Simulation summary

According to r²SCAN+rVV10, the (100) face of MnNaRb2F6 (space group I4/mmm) (slab thickness = 5.9 Å) has a largest spin moment on one atom of 3.382 μB.
At the DFT-PBEsol level, the Vac_In⁰ defect (site 5 of 5) in ordered InP0.4As0.6 (space group Cm) (30-atom host supercell, chemical potentials taken from the elemental phases) (remark: doubtful) shows a formation energy of 3.38 eV.
At the DFT-PBEsol level, the Ta_Hf defect in ordered Hf0.5Zr0.5O2 (space group I4_1md) (substituted fraction x = 1/4) shows a substitution energy of 3.45 eV.
At the DFT (LDA) level, the Ge_S⁰ defect in Ni5GeS2 (space group I4/mmm) (32-atom simulation cell) shows a density of states within about 0.4 eV of the Fermi level of 0.566 states/eV per atom.